Computed values

Crystal & Symmetry & Case & Method & Remark & Result \\
\hline
Cs3PO4 & Pnma & - & HSE06, on the structure from r2SCAN & - & high-frequency dielectric constant (HSE06) 2.61 \\
ZnGa₄As₄S & Imm2 & - & r2SCAN meta-GGA & - & V/N 22.1 Å^3/atom \\
Sn₁₇Te₇S₂₄Cl₂₀ & P1 & - & r2SCAN+rVV10 with the gap of HSE06, with independent particles & - & 193 nm k value of the film 1.42; film refractive index at 193 nm 2.16 \\
BeTaNF4 & P4/nmm & - & r2SCANh & - & calculated band gap E_g 3.08 eV \\
HoCu₃CrTi₃O₁₂ & R3̄ & - & r2SCAN+U & 4f moments left out & highest magnetic moment on any atom 2.35 μ_B; J_s 0.00 T; FM stabilisation energy against the most favourable competing order -46 meV per magnetic atom \\
MgI₂ & P4₂/mnm & (101)-oriented surface & r2SCAN meta-GGA & - & ionization potential 6.45 eV \\
NaBiSe₂ & C2/c & - & r2SCAN+rVV10 & - & lightest principal electron mass 0.13 mₑ; largest principal value of the conduction-band effective mass tensor 2.87 mₑ; splitting between the lowest and next conduction bands at the conduction band minimum 0.11 eV; smallest vertical gap to the next band up among states near the conduction band edge 0.00 eV; abs(E_c↑ − E_c↓) 0.00 eV; minimum eigenvalue of the hole effective-mass tensor 0.22 mₑ \\
CuCd₃AlTe₅ & C222₁ & - & r2SCAN+rVV10 & - & bulk modulus 48 GPa \\